Calculated properties

Task: estimate the DFT (r2SCAN) result for the H-Ti pair (H_i–Ti_Hf) in ordered Hf0.5Zr0.5O2 (#7) (polar orthorhombic polymorph, Hf/Zr ordered in alternate (001) layers, net charge -3, local symmetry C1).
Answer: bond length H-Zr (at the defect) 1.959 Å and net spin moment 2 μB